Crystal  System  Theory  Remark  Result
beta-Si3N4  O_N, 3-fold Si-coordinated N site, mean distance 1.74 Å, total magnetic moment 1 μB for q = -2 and 0 μB for q = -3, metastable configuration for q = -3  HISS + one-dimensional multiphonon theory with HSE06 coupling  it has rearranged away from the named sites; one charge is never the lowest (negative U); the repulsion is overstated; such values missed their lab check badly, and real capture can be far faster  direct MPE electron capture cross section at 300 K (initial charge -2) 2e-20 cm²
baddeleyite-type HfO2  P_O, 3-fold Hf-coordinated O site, mean distance 2.08 Å, total magnetic moment 0 μB for q = +5 and 1 μB for q = +4, metastable configuration for q = +4  HISS + one-dimensional multiphonon theory with HSE06 coupling  it has rearranged away from the named sites; one charge is never the lowest (negative U); an unsure charge correction; other routes probably dominate; such values missed their lab check badly, and real capture can be far faster  direct MPE electron capture cross section at 300 K (initial charge +5) 2.4e-18 cm²
4H-SiC  Ta_i, total spin moment of 1 μB in the 0 charge state and 0 μB in the -1 charge state  DD-r2SCAN + one-dimensional multiphonon theory with HSE06 coupling  such values missed their lab check badly, and real capture can be far faster  direct MPE electron capture cross section at 300 K (initial charge 0) 1.3e-15 cm²
zinc-blende SiGe  Rh_Si, ordered-alloy cell, N↑ − N↓ equivalent to 0 μB with defect charge +1 and 1 μB with defect charge 0  r2SCAN + one-dimensional multiphonon theory with HSE06 coupling  the same atoms are lower as another defect; the carrier changes its orbital on the way; from an extrapolated curve; other routes probably dominate; such values missed their lab check badly, and real capture can be far faster  direct MPE electron capture cross section at 300 K (initial charge +1) 4.4e-18 cm²; direct multiphonon hole capture cross-section at 300 K, charge state 0 3.6e-16 cm²